We ran r2SCAN on CuScW2O8 in C2/c and found that its formation energy is -2.4 eV per atom.

We ran PBEsol on orthorhombic Pb$_3$O$_4$ in Pbam (+1.5% strain applied along the [010] axis) and found that its energy relative to the unstrained cell is 0.905 meV/atom and its uniaxial stress, positive in tension is 1.140 GPa.

We ran r2SCAN on Rb2CaThO4 in P2/m (+1.2% biaxial strain in the (010) plane) and found that its computed smallest direct gap is 3.779 eV.

We ran PET-OMat-S (machine-learned potential) on monoclinic CsK$_2$Co$_3$Se$_6$ in C2/m and found that its shear modulus (Hill average) is 25.93 GPa, its Young's modulus (Hill average) is 66.12 GPa, its highest zone-centre vibration of the computed cell is 255.1 cm⁻¹, its energy of mixing from KCoSe2 and CsCoSe2 in the R-3m structure is 9.018 meV/atom, its Poisson's ratio (Hill average) is 0.275 and its longitudinal speed of sound in a polycrystal is 3.987 km/s.

We ran r2SCAN on Ti3VC2Sn2 in P3m1 and found that its formation energy is -0.7 eV per atom.

When NaIBr6 in R-3 is calculated with r2SCAN-L (remark: doubtful), the mean electron effective mass is 3.25 electron masses.

We ran PBEsol on Ta$_2$AlC MAX phase (under biaxial strain of -3% in the (11$\bar{2}$0) plane, other dimensions fixed) and found that its density of states within about 0.2 eV of the Fermi level is 0.303 states/eV per atom, its energy relative to the unstrained cell is 41.68 meV/atom and its mean in-plane stress, positive in tension is -16.71 GPa.

When cubic LiZrPtIn in F$\bar{4}$3m is calculated with AM05, the formation energy is -0.8 eV per atom.

We ran PBEsol on trigonal ZrCr$_2$SiC$_4$ in P3m1 and found that its formation energy is 0.2 eV per atom.

We ran HSE06 on rhombohedral NaMg$_2$Cd$_2$P$_3$ in R$\bar{3}$m and found that its computed band gap is 1.4 eV.

When monoclinic ordered Ga$_{0.25}$Al$_{0.75}$As$_{0.75}$Sb$_{0.25}$ in Cm (-1.5% isotropic strain within the (100) plane) is calculated with SevenNet-l3i5 (machine-learned potential), the lowest optical phonon at the zone centre (negative if imaginary) is 58.80 cm⁻¹.

When cubic YZrLi$_2$ in Fm$\bar{3}$m is calculated with r2SCAN, the formation energy is 0.3 eV per atom.

We ran PBEsol on monoclinic LaNiGa in C2/m and found that its lowest optical phonon at the zone centre (negative if imaginary) is 74.97 cm⁻¹, its electron-phonon coupling constant λ is 0.518 and its electrons' mean free path at 300 K is 4.121 nm.

We ran PET-OMat-S (machine-learned potential) on B2 CoFe in Pm$\bar{3}$m (-1% isotropic strain within the (111) plane) and found that its energy relative to the unstrained cell is 2.726 meV/atom and its mean in-plane stress, positive in tension is -3.896 GPa.

We ran PBEsol on orthorhombic Al$_3$BP$_4$ in Amm2 and found that its volume is 18 Å³ per atom.

We ran MACE-MPA-0 (machine-learned potential) on orthorhombic Ta$_3$Al$_5$ in Pmmm and found that its shear modulus (Hill average) is 71.01 GPa, its Young's modulus (Hill average) is 186.5 GPa, its Poisson's ratio (Hill average) is 0.313, its longitudinal speed of sound in a polycrystal is 5.494 km/s, its transverse speed of sound in a polycrystal is 2.864 km/s and its elastic Debye temperature is 376.7 K.